Crystal; Case; Functional; Remark; Result
the aqueous equilibrium [Ru(C6H6O7)(H2O)4]⁺ ⇌ [Ru(C6H5O7)(H2O)3] + H2O + H⁺; ligand, in any protonation state: citrate; ωB97M-V/SMD//B3LYP-D4 with 12 explicit outer waters; "this method missed its lab check; the method's mean absolute error on like measurements is 1.6 log units"; "dissociation constant (pKa, 25 °C) -1.8; standard reaction Gibbs energy at 25 °C -10.2 kJ mol⁻¹"
the aqueous equilibrium [Te(OH)3(H2O)2]⁺ ⇌ [TeO(OH)2(H2O)] + H2O + H⁺; -; PBE0-D3(BJ)/SMD//B3LYP-D4 with no outer waters and a literature proton hydration energy; "the same calculation in ωB97M-V/SMD missed its lab check; the method's mean absolute error on like measurements is 4.1 log units"; dissociation constant (pKa, 25 °C) 2.1
acid dissociation [Pd(C₃H₄N₂)(H₂O)₃]²⁺ ⇌ [Pd(C₃H₄N₂)(OH)(H₂O)₂]⁺ + H⁺ in water; ligand, in any protonation state: pyrazole; ωB97M-V/C-PCM//B3LYP-D4 with no outer waters and a literature proton hydration energy; the same calculation in ωB97M-V/SMD missed its lab check; dissociation constant (pKa, 25 °C) -6.2
H⁺ release from [Ni(H₂O)₆]³⁺ to form [Ni(OH)(H₂O)₅]²⁺ in aqueous solution; -; r²SCAN-D4/SMD//B3LYP-D4 with no outer waters and a literature proton hydration energy; "the same calculation in ωB97M-V/SMD missed its lab check; the method's mean absolute error on like measurements is 4.0 log units; a ligand is largely a radical, so the oxidation state is only formal"; dissociation constant (pKa, 25 °C) -12.8